| compound | system | functional | remark | quadrupole coupling C_Q of ¹⁷O [MHz] | field-gradient asymmetry η |
|---|---|---|---|---|---|
| low-density a-InGaZnO4 (ρ = 5.53 g/cm³) | O atom (bonded to 2 In, 1 Ga and 1 Zn; 3.53 Å from the defect) at interstitial H (charge -1; as H on metal; nearest metals Zn at 1.6 Å, Zn at 1.7 Å, In at 3.2 Å, In at 3.4 Å and Zn at 3.4 Å) | r2SCAN meta-GGA | such values missed their lab check; a learned potential made the glass; usually not the lowest form at this charge | 5.23 | 0.32 |